{"formula": "Ru(0001) slab with H adatoms in threefold fcc sites at full monolayer coverage", "case": "surface Ru atom (bonded to 2 H and 9 Ru, and to Zr of the adsorbate; level with the adsorbate-free surface's top heavy atom; one of 2 alike) beside intact adsorbed Zr(NMe2)4, 0.99 nm⁻² coverage", "xc": "r²SCAN+rVV10", "remark": "partly dissociated, with a bond stretched by over 18%; a bond of the surface opens", "length of the shortest ruthenium–hydrogen bond [Å]": 1.79, "d_max(Ru–H) [Å]": 1.81, "length of the shortest ruthenium–ruthenium bond [Å]": 2.63, "d_max(Ru–Ru) [Å]": 2.73, "surface–adsorbate Ru–Zr bond length [Å]": 3.17}